| Crystal | Space group | Functional | Theoretical electronic band gap [eV] |
|---|---|---|---|
| beta-Hg2MoO4 | - | HSE06 | 2.73 |
| monoclinic BaCrCuSe3 | P21/m | r2SCAN | 0.47 |
| monoclinic C9H11N3O4 | P21 | HSE06 | 2.87 |
| orthorhombic Fe5LaP3 | Cmcm | r2SCAN | 0.00 |
| tetragonal AuOSeY | P4/nmm | HSE06 | 1.30 |
| orthorhombic F3RbSn | Pmmn | HSE06 | 4.54 |
| orthorhombic Au6PdSn | Amm2 | HSE06 | 0.00 |
| NH4CuPO4·H2O | P21/c | HSE06 | 4.25 |
| monoclinic NbTa10 | C2/m | r2SCAN | 0.00 |
| trigonal Bi6Pd2Pt | P-31m | r2SCAN+rVV10 | 0.00 |
| monoclinic C19H18N2O | Cc | HSE06 | 2.75 |
| monoclinic Na5NpO4 | C2/m | r2SCAN | 0.43 |